Computed values

We ran PBEsol on ScCd7 (Cmcm, #63) (geometry optimized at the r²SCAN level, axis convention a < c < b) and found that its ballistic conductance per area (across the (001) plane) is 0.429 ×10¹⁵ S/m², its ballistic conductance per area (across the (100) plane) is 0.433 ×10¹⁵ S/m², its ballistic conductance per area (across the (010) plane) is 0.447 ×10¹⁵ S/m², its ballistic conductance per area (across the (110) plane) is 0.442 ×10¹⁵ S/m², its ballistic conductance per area (across the (101) plane) is 0.431 ×10¹⁵ S/m² and its ballistic conductance per area (across the (011) plane) is 0.456 ×10¹⁵ S/m².
When IrGa2 (Cmcm, #63) (geometry optimized at the r²SCAN level, axis convention a < c < b) is calculated with LAK, the ballistic conductance per area (across the (001) plane) is 0.189 ×10¹⁵ S/m², the ballistic conductance per area (across the (100) plane) is 0.580 ×10¹⁵ S/m², the ballistic conductance per area (across the (010) plane) is 0.179 ×10¹⁵ S/m², the ballistic conductance per area (across the (110) plane) is 0.558 ×10¹⁵ S/m², the ballistic conductance per area (across the (101) plane) is 0.550 ×10¹⁵ S/m² and the ballistic conductance per area (across the (011) plane) is 0.177 ×10¹⁵ S/m².
When YPb3 (Pm-3m, #221) (r²SCAN geometry) is calculated with LAK, the ballistic conductance per area (across the (001) plane) is 0.757 ×10¹⁵ S/m², the ballistic conductance per area (across the (110) plane) is 0.734 ×10¹⁵ S/m² and the ballistic conductance per area (across the (111) plane) is 0.734 ×10¹⁵ S/m².
We ran r²SCAN+SOC on ZrOsSi (Pnma) (r2SCAN structure, axes b < a < c) (remark: it has a gap, or nearly one, in some functional, so may be no metal) and found that its ballistic conductance per area (across the (111) plane) is 0.0502 ×10¹⁵ S/m².
We ran PBEsol on YRh2 (Fd-3m, #227) (r²SCAN geometry) and found that its ballistic conductance per area (across the (001) plane) is 0.456 ×10¹⁵ S/m², its ballistic conductance per area (across the (110) plane) is 0.449 ×10¹⁵ S/m² and its ballistic conductance per area (across the (111) plane) is 0.439 ×10¹⁵ S/m².
When PuNi3-type YIr3 (r²SCAN geometry) is calculated with LAK, the ballistic conductance per area (across the (0001) plane) is 0.507 ×10¹⁵ S/m², the ballistic conductance per area (across the (10-10) plane) is 0.455 ×10¹⁵ S/m², the ballistic conductance per area (across the (11-20) plane) is 0.453 ×10¹⁵ S/m² and the ballistic conductance per area (across the (10-11) plane) is 0.459 ×10¹⁵ S/m².
When L21 Ni2NbAl is calculated with RPBE (remark: not checked against measurements; the lattice has imaginary phonons at 295 K in one or more functionals), the ballistic conductance per area (across the (001) plane) is 0.549 ×10¹⁵ S/m², the ballistic conductance per area (across the (110) plane) is 0.576 ×10¹⁵ S/m², the ballistic conductance per area (across the (111) plane) is 0.599 ×10¹⁵ S/m² and the ballistic conductance per area (mean over all planes) is 0.577 ×10¹⁵ S/m².
We ran HSE06 on Li2Ca2Ta3O10 (I4/mmm) (r2SCAN structure) and found that its ballistic conductance per area (across the (001) plane) is 0.00525 ×10¹⁵ S/m², its ballistic conductance per area (across the (100) plane) is 0.205 ×10¹⁵ S/m², its ballistic conductance per area (across the (110) plane) is 0.208 ×10¹⁵ S/m², its ballistic conductance per area (across the (101) plane) is 0.203 ×10¹⁵ S/m² and its ballistic conductance per area (across the (111) plane) is 0.207 ×10¹⁵ S/m².
We ran LAK on Y2MgCu2 (P4/mbm, #127) (r²SCAN geometry) and found that its ballistic conductance per area (across the (001) plane) is 0.638 ×10¹⁵ S/m², its ballistic conductance per area (across the (100) plane) is 0.599 ×10¹⁵ S/m², its ballistic conductance per area (across the (110) plane) is 0.591 ×10¹⁵ S/m², its ballistic conductance per area (across the (101) plane) is 0.685 ×10¹⁵ S/m² and its ballistic conductance per area (across the (111) plane) is 0.688 ×10¹⁵ S/m².
When Sr3In11 (Immm, #71) (r2SCAN-optimized geometry with lattice parameters a < b < c) is calculated with r2SCAN, the ballistic conductance per area (across the (111) plane) is 0.369 ×10¹⁵ S/m².
When ScNiSn (P-62m, #189) (r²SCAN geometry) is calculated with r2SCAN, the ballistic conductance per area (across the (0001) plane) is 0.525 ×10¹⁵ S/m², the ballistic conductance per area (across the (10-10) plane) is 0.0896 ×10¹⁵ S/m², the ballistic conductance per area (across the (11-20) plane) is 0.0869 ×10¹⁵ S/m² and the ballistic conductance per area (across the (10-11) plane) is 0.457 ×10¹⁵ S/m².
When ScNi2Ga (Fm-3m) is calculated with HSE06 (remark: not checked against measurements; this method has a lower state, which isn't used), the ballistic conductance per area (across the (001) plane) is 0.784 ×10¹⁵ S/m², the ballistic conductance per area (across the (110) plane) is 0.879 ×10¹⁵ S/m², the ballistic conductance per area (across the (111) plane) is 0.945 ×10¹⁵ S/m² and the ballistic conductance per area (mean over all planes) is 0.875 ×10¹⁵ S/m².
When MoPt2 (Immm, #71) is calculated with TASK (remark: not checked against measurements; the lattice has imaginary phonons at 295 K in one or more functionals), the ballistic conductance per area (across the (001) plane) is 0.616 ×10¹⁵ S/m², the ballistic conductance per area (across the (100) plane) is 1.22 ×10¹⁵ S/m², the ballistic conductance per area (across the (010) plane) is 0.772 ×10¹⁵ S/m², the ballistic conductance per area (across the (110) plane) is 1.09 ×10¹⁵ S/m², the ballistic conductance per area (across the (101) plane) is 1.18 ×10¹⁵ S/m² and the ballistic conductance per area (across the (011) plane) is 0.743 ×10¹⁵ S/m².
We ran HSE06 on Mo3Ni2N (P4132) (r2SCAN structure) and found that its ballistic conductance per area (across the (001) plane) is 0.186 ×10¹⁵ S/m², its ballistic conductance per area (across the (110) plane) is 0.169 ×10¹⁵ S/m² and its ballistic conductance per area (across the (111) plane) is 0.173 ×10¹⁵ S/m².
We ran PBEsol on Os (P63/mmc) (r2SCAN structure) and found that its ballistic conductance per area (across the (0001) plane) is 1.44 ×10¹⁵ S/m², its ballistic conductance per area (across the (10-10) plane) is 1.13 ×10¹⁵ S/m², its ballistic conductance per area (across the (11-20) plane) is 1.18 ×10¹⁵ S/m² and its ballistic conductance per area (across the (10-11) plane) is 1.34 ×10¹⁵ S/m².
We ran HSE06 on Y2B3C2 (Cmmm, #65) (geometry optimized at the r²SCAN level, axis convention a < c < b) and found that its ballistic conductance per area (across the (111) plane) is 0.482 ×10¹⁵ S/m².